rhombohedral Al8C3N4 in R-3m, no. 166, chlorine atom occupying a carbon lattice site (4-fold site), 1 out of 12 | PET-OMat-S (machine-learned potential) | substitution energy E_sub: -0.14 eV
trigonal CoFe5 in P-3m1, no. 164 | r²SCAN | heat of formation: -0.09 eV/atom
orthorhombic CuIr2La2 in Immm, no. 71, (100)-oriented surface, 4.3 Å slab | PBEsol (remark: doubtful) | electronic density of states near the Fermi level (within about 0.2 eV): 0.711 states/eV per atom
MgZnGaPN4 in Pc | r2SCAN+D3(BJ)-ATM | effective mass of electrons: 0.32 m_0
orthorhombic magnesium germanium nitride, manganese atom occupying a germanium lattice site, 1 out of 8 | LDA (remark: doubtful: it includes the strain energy of another functional's geometry) | substitution energy E_sub: 1.51 eV
LaCu2O4 in I41/a | MACE-MPA-0 (machine-learned potential) | arithmetic mean of the Voigt and Reuss shear moduli: 45.19 GPa | Hill-averaged Young's modulus: 122.0 GPa | elastic stiffness constant C11: 176.6 GPa | elastic stiffness constant C12: 98.35 GPa | elastic stiffness constant C13: 100.4 GPa | elastic stiffness constant C33: 304.0 GPa
hexagonal MoN (molybdenum mononitride) in P63/mmc, no. 194, germanium atom occupying a molybdenum lattice site (site 1 of 2), 1 out of 16 | r²SCAN | substitution energy E_sub: 3.28 eV
triclinic NiSe2V2O10 in P-1, no. 2, neutral oxygen vacancy defect (site 5 of 5), pure-element reservoirs, 30-atom supercell | HSE06 | E_form: 2.08 eV
triclinic C3NH5Br in P-1, no. 2 | rVV10 | calculated E_g (direct): 3.538 eV
tetragonal Ni4ZrP2 in P42/mnm, no. 136, neutral nickel vacancy defect, 28-atom supercell | HSEsol | electronic density of states near the Fermi level (within about 0.4 eV): 0.495 states/eV per atom
cubic MnMoV2 in F-43m, no. 216, (110)-oriented surface, 4.2 Å slab | N12 (remark: doubtful: it includes the strain energy of another functional's geometry) | E_surf: 2.95 J m-2
tetragonal AlCuNi2 in I4/mmm, no. 139 | PBEsol+DMFT | max. long-lived d moment (PM state): 0.023 μB | max. d-shell μ_inst: 0.956 μB